{"formula": "a-SiO2 with an OH site density of 4.1 sites/nm²", "case": "Mo(CO)6 adsorbed on a full inhibitor layer of pivalic acid (bound by tBuCOOH + OH* → C5H9O2* + H2O; 2.8 per nm²), supercell area of 1.45 nm²", "xc": "optB88-vdW//r2SCAN+rVV10", "remark": "not checked against measurements; one patch of a glass that a learned potential made; the slab has a lower form", "molecular adsorption energy (negative if bound) [eV]": -0.74}
{"formula": "HF-assisted Si(NH2)2(OH)-NHSiH3 + H2O reaction (aqueous Si–N cleavage, silicon nitride cluster model)", "case": "3 additional explicit water molecules, 1 M etchant, associative mechanism", "xc": "LC-ωPBE-D3(BJ)/SMD//B3LYP-D4", "remark": "this method missed its lab check; probably overstates the barrier, as another protonated group would leave first; ωB97M-V's Si-N barriers are far below those from measured etch rates", "largest free energy barrier at 25 °C measured from the reactants or any preceding on- or off-pathway minimum [kJ/mol]": 53.6, "log₁₀(k_TST/s⁻¹) per bond (25 °C, [etchant] = 1 M)": 3.4}